[DD-PBE0 on HSE06 geometries] m-ZrO2, gallium-for-zirconium substitution neighboring a tantalum-for-zirconium substitution, charge +1, spin 1/2, about C1 symmetry, nucleus: Ta with 7 O at 1.95 to 2.26 Å, part of the defect, 4.1 Å from the atom with the most spin (remark: a lower, rearranged state exists): ∫(ρ↑ − ρ↓) dV over the atom's Voronoi cell = 0.000 electrons
[r2SCAN meta-GGA] amorphous In-Ga-Zn-O (In:Ga:Zn = 3:2:1), O atom (bonded to 1 In, 1 Ga and 1 Zn; 3.60 Å from the defect) at interstitial H (charge -1; as a hydroxyl; nearest metals Ga at 2.4 Å, In at 2.5 Å, In at 2.8 Å, In at 3.0 Å and In at 3.6 Å) (remark: not checked against measurements; a learned potential made the glass; it may ionize in a larger cell; metals trap two of the electrons, and in HSE06 such forms are almost never as stable as charge +1; without the cell's charged background, about 0.2 eV higher per unit of positive charge; with the core hole its sign may differ): ΔEB(O 1s, initial state) with respect to the pristine-film O average = 0.11 eV, initial-state chemical shift of the O 1s XPS binding energy from the same atom's defect-free value = 0.10 eV
[DFT (PBEsol)] Si(100)-(2×1), with one H on each dimer atom, band of the antisymmetric Si-C stretch of CH3 bonded to Si (mixed with the rock of CH3 bonded to Si; 2 modes per cell) at the reacting site after the step Si-H* + SiMe3(NMe2) → Si-SiMe3* + HNMe2, 1.2 nm² cell (remark: not checked against measurements; the product may have lower forms; rough, from few k-points): total in-plane IR intensity per cell (both components added) = 13 km/mol
[G0W0@ωB97X-D3(BJ)//ωB97X-D3(BJ)] gaseous Zr(NMe2)2, name: bis(dimethylamido)zirconium (remark: not checked against measurements; a ground state's spin is unsure; spin-contaminated): binding energy of occupied level 1 counted down from the HOMO, degenerate levels counted once = 5.6 eV, binding energy of occupied level 2 counted down from the HOMO, degenerate levels counted once = 8.3 eV, binding energy of occupied level 3 counted down from the HOMO, degenerate levels counted once = 8.7 eV, binding energy of occupied level 4 counted down from the HOMO, degenerate levels counted once = 11.1 eV, binding energy of occupied level 5 counted down from the HOMO, degenerate levels counted once = 13.2 eV, binding energy of occupied level 6 counted down from the HOMO, degenerate levels counted once = 13.9 eV
[r2SCAN+rVV10] a-InGaZnO4 with 6.9 surface OH sites per nm², loss peak (mostly the symmetric C-H stretch of CH2 bonded to C and Zn) in the infrared difference spectrum (after less before, reacting groups only, field normal to the surface, 20 cm-1 line width) of the step O-H* + O-ZnEt* → (O)2Zn* + C2H6 (earlier: ZnEt2 binds at O-H and loses Et as C2H6), cell area 1.2 nm² (remark: not checked against measurements; one small patch, and a learned potential made the glass; the product may have lower forms): loss of infrared intensity per cell, expressed as that of a single line of equal height = 11 km/mol
[r2SCAN meta-GGA] Ga-Zn-O in the amorphous phase (Ga:Zn at. ratio 1:2), O atom (bonded to 1 Ga and 2 Zn; 2.54 Å from the defect) at an O vacancy (charge +2; the missing O was bonded to 1 Ga and 3 Zn; nearest metals Ga at 1.8 Å, Zn at 2.2 Å, Zn at 2.3 Å, Zn at 2.3 Å and Zn at 3.1 Å) (remark: such values missed their lab check; a learned potential made the glass): C_Q (e²qQ/h) of ¹⁷O = 4.59 MHz, electric field gradient asymmetry parameter = 0.52
[binary-encounter-Bethe (BEB) theory on Hartree-Fock orbitals with an ωB97M-V threshold] gaseous CrO2(OEt)2, name: diethoxodioxochromium (remark: not checked against measurements; its ionization threshold is unsure): total electron impact ionisation cross-section at 12 eV = 0.136 Å², total electron impact ionisation cross-section at 15 eV = 0.823 Å², total electron impact ionisation cross-section at 20 eV = 3.94 Å², total electron impact ionisation cross-section at 30 eV = 9.69 Å², total electron impact ionisation cross-section at 50 eV = 15.4 Å², total electron impact ionisation cross-section at 70 eV = 17.3 Å²
[rev-vdW-DF2] atomic I adsorbed on Pt(111) (remark: this method missed its lab check): adsorption energy (negative values indicate binding) = -2.99 eV, formation energy ΔEf with respect to gaseous HI and H2 = -1.86 eV
[DD-PBE0 on HSE06 geometries] HfO2 (Pca21), Al on Hf's site next to N on O's site, charge +3, spin 1/2, on the O site with 3 Hf at a mean 2.10 Å, about C1 symmetry, nucleus: O with 1 N at 1.32 Å and 2 Hf at 2.16 to 2.52 Å, 1.32 Å from the atom with the most spin (remark: the electron may be partly the host's own): ¹⁷O isotropic hyperfine coupling constant = -21.4 MHz, anisotropic ¹⁷O hyperfine coupling constant b (A∥ = a + 2b) = -41.1 MHz, ¹⁷O NQCC = -11.5 MHz, ∫(ρ↑ − ρ↓) dV over the atom's Voronoi cell = 0.227 electrons
[transition-state theory with Eckart tunneling on r2SCAN-D4//ωB97X-D3(BJ)] oxidative addition CuI(g) + CH4(g) → CuH(CH3)I(g) (remark: the same calculation in ωB97M-V missed its lab check on rates; needs a change of spin, so may be far slower; may be far slower at low pressure; a path in another spin may be far faster): base-10 logarithm of the bimolecular rate constant in cm³ molecule⁻¹ s⁻¹ for the triplet path at 100 °C in the high-pressure limit = -48.8, base-10 logarithm of the bimolecular rate constant in cm³ molecule⁻¹ s⁻¹ for the triplet path at 200 °C in the high-pressure limit = -40.7, base-10 logarithm of the bimolecular rate constant in cm³ molecule⁻¹ s⁻¹ for the triplet path at 300 °C in the high-pressure limit = -35.4, base-10 logarithm of the bimolecular rate constant in cm³ molecule⁻¹ s⁻¹ for the triplet path at 400 °C in the high-pressure limit = -31.5
[r2SCAN ΔSCF on r2SCAN+rVV10 geometries] uncovered (0001) face of ruthenium, O atom (in C5O5W; bonded to C, and to Ru of the surface; one of 2 alike) of the adsorbed product of the step W(CO)6 → W(CO)5* + CO*, θ = 0.99 nm⁻² (remark: its lab check passed, but had no case like this; the product may have lower forms): O 1s core-level binding energy relative to EF (calibrated against one experimental peak) = 531.09 eV
[r2SCAN on HSE06 geometries] hafnon (HfSiO4), titanium-for-hafnium substitution neighboring an oxygen vacancy, charge +1, spin 1/2, about Cs symmetry, nucleus: O with 1 Si at 1.62 Å, 1 Ti at 2.07 Å and 1 Hf at 2.29 Å, 2.07 Å from the atom with the most spin, mean of 2 alike (remark: the sign means little, as η is near 1): ¹⁷O NQCC = -2.89 MHz
[DD-r2SCAN] wurtzite BeO (P63mc), boron-for-beryllium substitution, spin state with total moment 1 μB for defect charge -2 and 0 μB for defect charge -3, metastable form of the defect at charge -2 (remark: one charge is never the lowest (negative U)): trap level Et − Ev (-2/-3) = 9.27 eV, trap depth Ec − Et (-2/-3) = 2.45 eV
[DD-PBE0 on HSE06 geometries] 4H-SiC, sulfur-for-carbon substitution neighboring a vanadium-for-silicon substitution, 4H polytype, charge 0, spin 3/2, on the quasi-cubic site of C and the quasi-cubic site of Si, about Cs symmetry, nucleus: V with 4 C at 2.02 to 2.49 Å and 1 S at 2.30 Å, part of the defect and with the most spin: ∫(ρ↑ − ρ↓) dV over the atom's Voronoi cell = 2.151 electrons
[rev-vdW-DF2] SiH2F2 adsorbed on Ti5Si3(0001) exposing both Si and Ti atoms (remark: this method missed its lab check on binding energies; the program warned about an electronic state): Gibbs free energy change on adsorption (harmonic) at 200 °C and 10 Pa = -1.04 eV, Gibbs free energy change on adsorption (harmonic) at 300 °C and 10 Pa = -0.78 eV, Gibbs free energy change on adsorption (harmonic) at 400 °C and 10 Pa = -0.51 eV
[r2SCAN meta-GGA] amorphous In-Ga-Zn oxide (In:Ga:Zn = 5:1:3), In atom (bonded to 5 O and 1 H; to 6 O without the defect; 2.03 Å from the defect) at an O vacancy holding one H (charge -1; as H on metal; the missing O was bonded to 4 In; nearest metals In at 1.8 Å, In at 1.9 Å, In at 2.1 Å, In at 2.8 Å and Ga at 3.7 Å) (remark: such values missed their lab check, which had only other elements; a learned potential made the glass; it may ionize in a larger cell; metals trap two of the electrons, and in HSE06 such forms are almost never as stable as charge +1): ¹¹⁵In quadrupolar coupling constant C_Q = -160 MHz, electric field gradient asymmetry parameter = 0.51